Within DFT (r2SCAN), Be2Si2C3 in I-4m2 is found to have a cell volume per atom of 8.8 A^3/atom. Within DFT-PBEsol, PaNb27V26C54 in P-3m1 is found to have a net spin moment of 0.00 μB/atom. Ho7Pt3 in P63mc was studied in DFT (r2SCAN) (remark: 4f moments left out), where its net spin moment equals 0.22 μB/atom. Within DFT (r2SCAN), TmAu3 in I4/mmm (remark: 4f moments left out) is found to have a net spin moment of 0.00 μB/atom. Within DFT (r2SCAN), La3Ge5 in Cmcm is found to have a rigidity modulus of 33 GPa and a Young's modulus of 86 GPa. Sc2Os in I4/mmm (compare: mixture) was studied in RPBE, where its volume calculated with the RPBE functional equals 20.90 A^3/atom and its RPBE enthalpy of formation ΔHf at 0 K equals -0.376 eV atom⁻¹. (NH4)2Cd(NH3)2(C2O4)Cl2 in P-1 was studied in r²SCAN+rVV10, where its E_f equals -0.75 eV atom⁻¹. Within DFT (r2SCAN), Co3Si in P63/mmc is found to have a net spin moment of 0.99 μB/atom. KPt3Ga4 in P4/mmm was studied in DFT (r2SCAN), where its E_f equals -0.55 eV atom⁻¹. HfSn3F12 in P-1 was studied in derived from HSE06, and from the study of self-trapping (r²SCAN, with the carrier's self-interaction removed), with any spin-orbit correction, where its calculated band gap (including any spin-orbit correction) minus the self-trapped hole level depth equals 1.77 eV. Within r²SCAN+rVV10, La2HfTe4S in Pbam is found to have a density of 7.06 g cm⁻³, an energy relative to competing phases of 39 meV per atom, a cohesive energy per atom of 5.19 eV atom⁻¹ and a Fermi-level density of states of 0.04 per eV per atom. Within r²SCAN+rVV10, MgAl2SnSb4 in I-4 is found to have a bulk modulus B0 of 49 GPa. Within r²SCANh, HgAl16Sn7O32 in Pm is found to have an E_f of -2.64 eV atom⁻¹. Ti3BO in Pnma was studied in DFT (r2SCAN), where its rigidity modulus equals 149 GPa and its Young's modulus equals 358 GPa. ordered GaSb0.5As0.5 in I-42d was studied in HSE06+D3, where its net spin moment equals 0.00 μB/atom. Within DFT (r2SCAN), the (10-110) Zr5C4N surface in R-3m is found to have a r²SCAN adsorption energy E_ads of molecularly adsorbed NH3 of -0.89 eV. CaHfZr2C2N2 in R3m was studied in DFT (r2SCAN), where its net spin moment equals 0.00 μB/atom. Within r²SCAN+rVV10, the (0001) ordered NaSn0.75Ge0.25P surface in P3m1 (remark: may be polar) is found to have a surface energy per unit area of 0.61 J m-2. The (102) surface of NbIr2 in P4/mcc was studied in r²SCAN+rVV10, where its surface energy per unit area equals 2.42 J m-2. KNaSnS3 in Pnma was studied in DFT (r2SCAN), where its E_f equals -1.02 eV atom⁻¹. The (010) surface of NbGaGe in Cmcm was studied in RPBE, where its energy of hydrogen adsorption with the revised Perdew–Burke–Ernzerhof (RPBE) functional equals 0.00 eV. AgGa15As15I in Cm (NM calculation) was studied in r²SCANh, where its E_f equals -0.40 eV atom⁻¹. CoSbSe in Pmn21 was studied in r²SCAN+rVV10, where its calculated energy band gap equals 0.00 eV. Within DFT (r2SCAN), the (0001) KNa11Rh6F36 surface in R3 (remark: may be polar) is found to have a surface energy per unit area of 0.30 J m-2. AgAl(CO3)(OH)2 in Imma was studied in derived from HSE06, and from the study of self-trapping (r²SCAN+rVV10, with the carrier's self-interaction removed), with any spin-orbit correction, where its calculated band gap (including any spin-orbit correction) minus the self-trapped hole level depth equals 2.08 eV. Within the study of a defect in HSE06 (on r²SCAN's structures), a substitutional silicon impurity at the phosphorus site (Si_P) in KMgP in P4/nmm is found to have a HSE06 donor ionization energy of 2.13 eV, a HSE06 acceptor ionisation energy of the defect, measured from the top of the valence band of 0.95 eV and a depth of the deepest CTL from the closest band edge (HSE06 hybrid functional) of 0.95 eV. Within DFT (r2SCAN), ordered Sr2Hf0.5Ti0.5GeO6 in P3221 is found to have a bulk modulus B0 of 187 GPa. Y3Pa3Hf2O16 in C222 was studied in DFT (r2SCAN), where its density equals 8.65 g cm⁻³, its energy relative to competing phases equals 42 meV per atom and its cohesive energy per atom equals 7.65 eV atom⁻¹. Ba4Ce3HfO12 in R-3c was studied in hybrid DFT (HSE06), where its cell volume per atom equals 16.3 A^3/atom. Fe5B6 in Cmmm was studied in DFT (r2SCAN), where its bulk modulus B0 equals 237 GPa. ordered ZrNbSi2SbSe0.75S0.25 in P4mm was studied in DFT (r2SCAN), where its cell volume per atom equals 18.3 A^3/atom. Within r²SCAN, Reuss's bound at 300 K, TiSiAs in P4/nmm is found to have a bulk modulus (Reuss bound) at 300 K calculated with r²SCAN of 127.8 GPa.